The carbon self-interstitial complexed with the carbon self-interstitial in 4H-carborundum (energetically preferred configuration in each charge state) was studied in HSE06 (remark: not checked against measurements), where its Fermi level above EV at which the stable charge state changes between +1 and 0, for a hydrostatic volume change of -1.5% equals 0.725 eV, its Fermi level above EV at which the stable charge state changes between +1 and 0, for a hydrostatic volume change of +1.5% equals 0.667 eV, its thermodynamic transition level ε(+1/0) relative to the valence band maximum under -2% biaxial strain in the (001) plane equals 0.707 eV, its thermodynamic transition level ε(+1/0) relative to the valence band maximum under +2% biaxial strain in the (001) plane equals 0.519 eV, its CTL (+1/0) from the valence band edge at -1% strain, [100] uniaxial loading, most favourable orientation equals 0.607 eV and its CTL (+1/0) from the valence band edge at +1% strain, [100] uniaxial loading, most favourable orientation equals 0.623 eV.

Within r²SCAN+rVV10, the band of the Hf-N stretch of NH bonded to Hf and Si (one mode per cell) at the reacting site after the step N-H* + HfCl4 → N-HfCl3* + HCl on 2×1-reconstructed (100) face of silicon with each row consisting of identically oriented NH2–Si–Si–H dimers (1.2 nm² per periodic cell) (remark: not checked against measurements; the product may have lower forms) is found to have an out-of-plane IR intensity per cell of 0.0 km/mol.

An O atom (bonded to 3 In and 1 Zn at 2.10 to 2.28 Å) in In-Zn-O in the amorphous phase (In:Zn at. ratio 5:1) (quenched, defect-free, sample ID 7) was studied in LAK on r²SCAN geometries (remark: such values missed their lab check; a learned potential made the glass), where its ¹⁷O NMR quadrupolar coupling parameter C_Q equals 1.35 MHz.

Within PBEsol ΔSCF on r²SCAN+rVV10 geometries, an O atom (in C8H24GeO2SbSi2; bonded to C and Ge; accepting an H bond from O; one of 2 alike) of the adsorbed product of the step O-Ge(OMe)3* + Sb(SiMe3)3 → O-Ge(OMe)2(Sb(SiMe3)2)* + SiMe3(OMe) (earlier: Ge(OMe)4 binds at O-H and loses OMe as MeOH) on α-cristobalite SiO2(101) surface with 4.9 single silanol groups per nm² (adsorbed at a surface density of 0.61 × 10¹⁴ per cm²) (remark: not checked against measurements; the product may have lower forms; less sure, as electrons probably drifted into a level that the hole pulls down) is found to have a core-level O 1s binding-energy shift (relative to O bonded to C and Ge in gaseous Ge(OMe)4) of -0.23 eV.

An H atom (neighbours In at 1.78 Å (which has 4 O); nearest O at 2.49 and 2.50 Å) at interstitial H (charge -1; as H on metal; nearest metals In at 1.8 Å, Zn at 2.5 Å, Ga at 2.9 Å, In at 3.1 Å and Ga at 3.1 Å) in amorphous InGaZnO4 (cooled at 3 K/ps) was studied in HSE06 on r²SCAN geometries (remark: such values missed their lab check, which had only other elements; a learned potential made the glass; usually not the lowest form at this charge; includes a lasting rearrangement of the glass), where its ²H NMR quadrupolar coupling parameter C_Q equals 0.055 MHz and its quadrupole asymmetry parameter η equals 0.08.

A Cl atom (bonded to Si) of intact adsorbed SiH3Cl on bare C54-TiSi2(001) (coverage 0.64 per nm²) was studied in r²SCAN+rVV10 (remark: the thin slab distorts; the surface is metastable, as it has a lower form; at best metastable, as a reacted form is lower), where its d_Cl-Si equals 2.12 Å and its vertical distance above the highest heavy atom of the adsorbate-free surface equals 3.3 Å.

A Ga atom (bonded to 4 O; 3.18 Å from the defect) at interstitial H (charge +1; as a hydroxyl; nearest metals Zn at 2.4 Å, Zn at 2.5 Å, Zn at 2.7 Å, Zn at 2.8 Å and Ga at 3.1 Å) in non-crystalline In–Ga–Zn oxide with [In]:[Ga]:[Zn] = 3:1:2 was studied in r²SCAN (remark: not checked against measurements; a learned potential made the glass; without the cell's charged background, about 0.2 eV higher per unit of positive charge; with the core hole its sign may differ), where its initial-state contribution to the Ga 1s binding energy shift from the average over Ga atoms in the defect-free film equals 0.05 eV and its Ga 1s binding energy shift without final-state effects, relative to the same atom in the absence of the defect equals 0.01 eV.

A C atom (in C8H25HfN4; bonded to 3 H and N; one of 8 alike) of reacted Hf(NMe2)4 (turned into C8H25HfN4 (with H from the slab, on F)) on GaN(10-10), with one F on each top Ga and one H on each top N (adsorbed at a surface density of 1.01 × 10¹⁴ per cm²) was studied in r²SCAN on r²SCAN+rVV10 geometries (remark: other products may be lower), where its initial-state Bader charge of C (no core hole) equals 0.35 e, its QTAIM charge of C in the presence of the core hole, including the hole's charge equals -0.75 e, its Bader electron gain ΔN of the adsorbate in response to core ionization (overestimates the transferred charge) equals 0.09 and its CLS_max − CLS_min for C 1s over like atoms (initial state) equals 0.76 eV.